crystal	symmetry	case	functional	remark	surface energy [J/m^2]
tetragonal ordered In₀.₅Ga₀.₅As	P4̄m2	(100) face, 6.2 Å film	AM05	doubtful: it includes the strain energy of another functional's geometry	0.59